TaMnLaSrO6 (space group Pc, no. 7)
functional: r2SCAN+U
energy of formation: -3.27 eV/atom

Ca2Ta2O7 (space group Fd-3m)
functional: DFT-r2SCAN
energy of formation: -3.31 eV/atom

Fe4TbB (space group P6/mmm, no. 191)
functional: DFT-r2SCAN
energy of formation: -0.17 eV/atom

AlGaO3 (space group Pna2_1, no. 33)
functional: DFT-HSE06
energy of formation: -2.53 eV/atom